When Au₆Pd₂Cr (space group C2/m) is calculated with PET-OMat-S (machine-learned potential) (remark: not the ground state), the modulus of rigidity (Hill average) is 31.39 GPa, the Hill-averaged Young's modulus is 86.45 GPa, the Hill-averaged Poisson ratio is 0.377, the polycrystalline longitudinal elastic wave velocity vl is 3.179 km s⁻¹, the vt (polycrystal) is 1.413 km s⁻¹ and the Debye temperature from elastic wave velocities is 184.7 K.

We ran r2SCAN+rVV10 on a substitutional Y impurity at the Sc site (Y_Sc) in pyrochlore Mn₂Sc₂O₇ (substituted fraction x = 1/8) and found that its total magnetization of the cell is 24 μB and its maximum local spin moment is 2.668 μB.

We ran hybrid DFT (HSE06) on a substitutional Rh impurity at the Cu site (Rh_Cu) (site 2 of 2) in kesterite-type SnZnCu₂Se₄ (substituted fraction x = 1/10) (remark: doubtful: this method may have relaxed the cell to another structure than the given one) and found that its ΔE_sub is 1.59 eV.

We ran hybrid DFT (HSE06) on a (11-20) film of RbNaTlBi (about 11 Å thick (on the ordered crystal's own axes), with K for the outermost Na) and found that its VBM depth below vacuum is 2.58 eV.